| Formula | Space group | Case | Method | Remark | Result |
|---|---|---|---|---|---|
| monoclinic LiTl2Bi3Se6 | C2/m | biaxially strained by -1.5% in the (010) plane | PET-OMat-S (machine-learned potential) | - | energy relative to the unstrained cell 2.631 meV/atom; mean in-plane stress, positive in tension -1.002 GPa |
| CaH2O2 | - | two-dimensional (2D) nanosheet, biaxial in-plane strain ε = +3% | PW91 | - | energy relative to the unstrained cell 7.335 meV/atom; mean in-plane stress, positive in tension 1.666 N/m |
| hexagonal-diamond Ge | P63/mmc | -0.8% biaxial strain in the (10-10) plane | MACE-MPA-0+D3(BJ) (machine-learned potential) | - | energy relative to the unstrained cell 1.596 meV/atom; mean in-plane stress, positive in tension -1.405 GPa |
| rhombohedral In2Ga2SSe3 | R3m | under biaxial strain of +1.6% in the (0001) plane, other dimensions fixed | PBE+D3(BJ) | - | energy relative to the unstrained cell 3.665 meV/atom; mean in-plane stress, positive in tension 1.467 GPa |
| monoclinic Pd2HgAg | C2/m | biaxially strained by -1% in the (010) plane | MACE-MPA-0 (machine-learned potential) | - | energy relative to the unstrained cell 1.656 meV/atom; mean in-plane stress, positive in tension -1.516 GPa |
| hexagonal FeB2 | P6/mmm | -1.2% axial strain in the [0001] direction | CHGNet 0.3.0 (machine-learned potential) | - | energy relative to the unstrained cell 0.678 meV/atom; uniaxial stress, positive in tension -2.071 GPa |
| orthorhombic CsNaCd8Bi6 | Pmmm | biaxially strained by -0.75% in the (001) plane | PBE | doubtful | energy relative to the unstrained cell 0.315 meV/atom |
| rhombohedral Mg5Zn3O8 | R3m | under biaxial strain of +1% in the (0001) plane, other dimensions fixed | PBE | - | energy relative to the unstrained cell 2.094 meV/atom; mean in-plane stress, positive in tension 3.689 GPa |
| tetragonal NiSe | P4_2/mmc | -1.5% axial strain in the [001] direction | PET-OMat-S (machine-learned potential) | - | energy relative to the unstrained cell 1.384 meV/atom; uniaxial stress, positive in tension -1.535 GPa |
| 4H-SiC | - | under biaxial strain of +2% in the (11-20) plane, other dimensions fixed | EDIP (force field) | - | energy relative to the unstrained cell 14.31 meV/atom; mean in-plane stress, positive in tension 10.78 GPa |
| rhombohedral SnSi5C6 | R3 | -1.5% axial strain in the [1-100] direction | GFN1-xTB (tight binding) | - | energy relative to the unstrained cell 2.654 meV/atom; uniaxial stress, positive in tension -4.926 GPa |
| trigonal RuCoNiSi6 | P3m1 | +1% axial strain in the [11-20] direction | PET-OMat-S (machine-learned potential) | - | energy relative to the unstrained cell 0.395 meV/atom; uniaxial stress, positive in tension 0.960 GPa |
| ceria (CeO2) | Fm-3m | biaxially strained by +0.5% in the (111) plane | PBEsol | - | energy relative to the unstrained cell 0.394 meV/atom; mean in-plane stress, positive in tension 1.233 GPa |
| monoclinic Zn2GeSiN4 | P2_1 | -2% axial strain in the [100] direction | MACE-MPA-0 (machine-learned potential) | - | energy relative to the unstrained cell 3.644 meV/atom; uniaxial stress, positive in tension -5.164 GPa |
| Si2VMo2N5 | R3m | -1.5% uniaxial strain along [0001] | PET-OMAD-S (machine-learned potential) | - | energy relative to the unstrained cell 2.962 meV/atom; uniaxial stress, positive in tension -7.041 GPa |
| argutite (GeO2) | - | biaxially strained by +1% in the (001) plane | revPBE+D3 | - | energy relative to the unstrained cell 1.620 meV/atom; mean in-plane stress, positive in tension 2.486 GPa |
| orthorhombic Sr2HfTiO6 | Pmm2 | biaxially strained by -2.4% in the (001) plane | SevenNet-0 (machine-learned potential) | - | energy relative to the unstrained cell 14.07 meV/atom; mean in-plane stress, positive in tension -6.386 GPa |
| ZrNCl | - | two-dimensional (2D) nanosheet, uniaxial strain of +0.75% in the sheet plane, transverse to the shortest primitive vector | PBEsol | - | energy relative to the unstrained cell 0.327 meV/atom; uniaxial stress, positive in tension 0.949 N/m |
| hexagonal TiAl | P-6m2 | under biaxial strain of -3% in the (0001) plane, other dimensions fixed | PBEsol | doubtful | energy relative to the unstrained cell 25.24 meV/atom |
| t-ZrO2 | - | biaxially strained by -0.8% in the (001) plane | PBEsol | - | energy relative to the unstrained cell 2.794 meV/atom; mean in-plane stress, positive in tension -4.672 GPa |
| orthorhombic NaCdSb | Pnma | biaxially strained by -0.8% in the (001) plane | PBEsol | - | energy relative to the unstrained cell 0.726 meV/atom; mean in-plane stress, positive in tension -0.416 GPa |
| rhombohedral Mg2SnSiO6 | R3 | biaxially strained by +2.25% in the (10-10) plane | MACE-MPA-0+D3(BJ) (machine-learned potential) | - | energy relative to the unstrained cell 9.524 meV/atom; mean in-plane stress, positive in tension 6.407 GPa |
| Ag | - | -1.5% axial strain in the [110] direction | EAM (force field) | - | energy relative to the unstrained cell 1.341 meV/atom; uniaxial stress, positive in tension -1.736 GPa |
| tetragonal Sr2ScTaO6 | P4/mmm | shear strain of +5.4% between the [110] and [001] directions | LDA | - | energy relative to the unstrained cell 9.123 meV/atom; shear stress 4.276 GPa |
| rhombohedral SnSi4C5 | R3m | biaxially strained by +1% in the (10-10) plane | LDA | - | energy relative to the unstrained cell 3.334 meV/atom; mean in-plane stress, positive in tension 4.774 GPa |
| TiVO4 | P-421m | -1% uniaxial strain along [001] | PET-OMat-S (machine-learned potential) | - | energy relative to the unstrained cell 0.877 meV/atom; uniaxial stress, positive in tension -2.718 GPa |
| orthorhombic Mg2Zn2SeTe3 | Fmm2 | -1% axial strain in the [100] direction | LDA | - | energy relative to the unstrained cell 0.486 meV/atom; uniaxial stress, positive in tension -0.553 GPa |
| rhombohedral In3Ga2Sb5 | R3m | under biaxial strain of +1.5% in the (0001) plane, other dimensions fixed | LDA | - | energy relative to the unstrained cell 5.113 meV/atom; mean in-plane stress, positive in tension 1.650 GPa |
| orthorhombic C | Fmmm | -1% axial strain in the [100] direction | rev-vdW-DF2 | - | energy relative to the unstrained cell 2.895 meV/atom; uniaxial stress, positive in tension -10.32 GPa |
| Hf3TiSe8 | - | two-dimensional (2D) nanosheet, +1% in-plane uniaxial strain perpendicular to the shortest lattice vector, other dimensions fixed | rev-vdW-DF2 | - | energy relative to the unstrained cell 0.855 meV/atom; uniaxial stress, positive in tension 0.721 N/m |
| orthorhombic SiO2 | Pccn | under biaxial strain of +1.6% in the (100) plane, other dimensions fixed | PBEsol | - | energy relative to the unstrained cell 5.650 meV/atom; mean in-plane stress, positive in tension 4.157 GPa |
| monoclinic Sn2Ge2STe3 | Cm | under biaxial strain of +2% in the (010) plane, other dimensions fixed | PET-MAD-S 1.6 (machine-learned potential) | - | energy relative to the unstrained cell 4.604 meV/atom; mean in-plane stress, positive in tension 1.218 GPa |